Calculated properties

r2SCAN meta-GGA gives W substituting for Ni at the Σ5 (310)[001] symmetric tilt grain boundary in NiAl with the CsCl structure (substituting for Ni 2.0 Å from the boundary plane, one solute atom per 0.78 nm²) (remark: not checked against measurements) a segregation energy from a substitutional site in bulk NiAl (negative if bound) of -0.44 eV.